DFT results

[GGA-PBE] 2H delafossite AuAlO₂: mass density = 9.238 g/cm^3, mean nearest-neighbour (NN) spacing = 1.991 Å, lattice constant a = 2.933 Å, length of lattice vector c = 12.35 Å, ⟨d⟩ from the Au site to its 2 NNs = 2.136 Å
[GGA-PBEsol] BaCaTi₂O₆ (Amm2): mass density = 4.906 g/cm^3, mean nearest-neighbour (NN) spacing = 1.998 Å, lattice constant a = 3.840 Å, cell parameter along the b axis = 7.667 Å, length of lattice vector c = 8.488 Å, ⟨d⟩ from the Ca site to its 12 NNs = 2.787 Å
[GGA-PBE] CsCl-type KBr: mass density = 3.007 g/cm^3, mean nearest-neighbour (NN) spacing = 3.495 Å, lattice constant a = 4.035 Å, ⟨d⟩ from the K site to its 8 NNs = 3.495 Å; vs experimental value: KBr (Fm-3m): density 2.754 g/cm³
[GGA-PBE] cubic perovskite CsSnBr₃, -2% uniaxial strain along [110]: mass density = 3.974 g/cm^3, mean nearest-neighbour (NN) spacing = 3.178 Å, shortest Cs nearest-neighbour distance = 4.096 Å, longest Cs–X distance (X = first-shell neighbor) = 4.235 Å, mean lateral strain ε_lat = 0.729 %
[GGA-PBEsol] CuPt-ordered GaP₀.₅As₀.₅: mass density = 4.773 g/cm^3, mean nearest-neighbour (NN) spacing = 2.379 Å, lattice constant a = 3.922 Å, length of lattice vector c = 19.22 Å, ⟨d⟩ from the Ga site to its 4 NNs = 2.403 Å
[r²SCAN] cubic K2SnBr6 (Fm-3m), -1.6% biaxial strain in the (001) plane: mass density = 3.792 g/cm^3, mean nearest-neighbour (NN) spacing = 2.854 Å, shortest Br nearest-neighbour distance = 2.606 Å, longest Br–X distance (X = first-shell neighbor) = 2.626 Å, strain perpendicular to the (001) plane = 1.719 %; vs experimental value: unstrained K2SnBr6 (phase not stated): density 3.783 g/cm³
[r²SCAN] Na2V3S6Te (P-62m): mass density = 3.808 g/cm^3, mean nearest-neighbour (NN) spacing = 2.447 Å, lattice constant a = 5.598 Å, length of lattice vector c = 8.335 Å, ⟨d⟩ from the Na site to its 2 NNs = 2.722 Å
[GGA-PBEsol] SrZrO3 (P4mm): mass density = 5.306 g/cm^3, mean nearest-neighbour (NN) spacing = 2.165 Å, lattice constant a = 4.118 Å, length of lattice vector c = 4.187 Å, ⟨d⟩ from the Zr site to its 6 NNs = 2.077 Å; vs experimental value: SrZrO3 (Pnma): density 5.48 g/cm³
[GGA-PBEsol] Ba₂PbZr₃O₉ (P4/mmm): mass density = 6.878 g/cm^3, mean nearest-neighbour (NN) spacing = 2.252 Å, lattice constant a = 4.168 Å, length of lattice vector c = 12.50 Å, ⟨d⟩ from the Zr site to its 6 NNs = 2.084 Å
[DFT-LDA] Mg₄CdHgO₆ (P2/m): mass density = 6.733 g/cm^3, mean nearest-neighbour (NN) spacing = 2.126 Å, lattice constant a = 5.286 Å, cell parameter along the b axis = 3.056 Å, length of lattice vector c = 7.729 Å, conventional unit-cell parameter β = 90.42 deg
[GGA-PBE] ordered Ge₁.₅Sn₁.₅C (R3m): mass density = 6.031 g/cm^3, mean nearest-neighbour (NN) spacing = 2.276 Å, lattice constant a = 3.465 Å, length of lattice vector c = 47.49 Å, ⟨d⟩ from the Sn site to its 4 NNs = 3.001 Å
[GGA-PBEsol] Sr2SnZrO6 (I4/m): mass density = 5.914 g/cm^3, mean nearest-neighbour (NN) spacing = 2.169 Å, lattice constant a = 5.720 Å, length of lattice vector c = 8.258 Å, ⟨d⟩ from the Zr site to its 6 NNs = 2.076 Å